{"compound": "bixbyite diindium trioxide", "space_group": "No. 206", "system": "F-on-O substitution", "method": "r2SCAN with HSE06 band edges + a hydrogenic model with r2SCAN's band mass", "remark": "the host's gap may be too narrow; this method missed its lab check", "transition level above valence band (+1/0) [eV]": 2.58, "transition level below conduction band (+1/0) [eV]": 0.03}
{"compound": "2H-tungsten(IV) selenide", "system": "Ru interstitial defect", "method": "DD-RSH-CAM", "remark": "a lower state may be missing; less sure for a partly filled d or f shell; a charge may not be stable; this method missed its lab check", "transition level above valence band (+2/+1) [eV]": 0.18, "transition level below conduction band (+2/+1) [eV]": 1.33, "transition level above valence band (0/-1) [eV]": 1.15, "transition level below conduction band (0/-1) [eV]": 0.36, "transition level above valence band (-1/-2) [eV]": 1.35, "transition level below conduction band (-1/-2) [eV]": 0.16}
{"compound": "monoclinic diarsenic triselenide", "system": "Cu interstitial defect", "method": "HSE06 hybrid DFT", "remark": "a lower state may be missing; less sure for a partly filled d or f shell; this method missed its lab check", "transition level above valence band (+1/-1) [eV]": 1.73, "transition level below conduction band (+1/-1) [eV]": 0.32}
{"compound": "zincblende boron monophosphide", "space_group": "No. 216", "system": "C interstitial defect", "method": "r2SCAN with HSE06 band edges", "remark": "a lower state may be missing", "transition level above valence band (+1/0) [eV]": 1.05, "transition level below conduction band (+1/0) [eV]": 0.91, "transition level above valence band (0/-1) [eV]": 1.68, "transition level below conduction band (0/-1) [eV]": 0.28}